According to scalar-relativistic PBE0, an isolated pair of neutral C and Cs atoms (lowest electronic state found, classical scattering by the repulsive part of the potential, by centre-of-mass energy) (remark: not checked against measurements) has a momentum-transfer cross section (at 100 eV) of 3.14 Å², a momentum-transfer cross section (at 300 eV) of 1.75 Å², a momentum-transfer cross section (at 1000 eV) of 0.812 Å² and a momentum-transfer cross section (at 3000 eV) of 0.351 Å².